First-principles data

Formula  Space group  Case  Method  Bader charge of the Sc atom in charge state +1 [e]  Bader charge of the Sc atom in charge state -1 [e]
ZnTe  F-43m  Sc on Zn's site  r²SCAN+rVV10  1.68  1.57